Simulation summary

| formula | system | functional | remark | XPS chemical shift of Zr 3d5/2 from the substrate component [eV] | core-hole screening contribution to the Zr 3d5/2 BE shift relative to the substrate signal [eV] |
|---|---|---|---|---|---|
| hydroxylated (-111) surface of monoclinic ZrO2 with 4.5 bridging OH groups per nm² | surface Zr atom (bonded to 6 O; 1.8 Å below the adsorbate-free surface's top heavy atom) beside reacted HfCp(NMe2)3 (turned into C11H24HfN3 (with H from the slab, on O)), adsorbed at a surface density of 0.75 × 10¹⁴ per cm² | r²SCAN ΔSCF on r²SCAN+rVV10 geometries | its lab check passed, but had no case like this; other products may be lower; less sure, as electrons probably drifted into a level that the hole pulls down; less sure for a transition metal in a compound | 0.01 | -0.03 |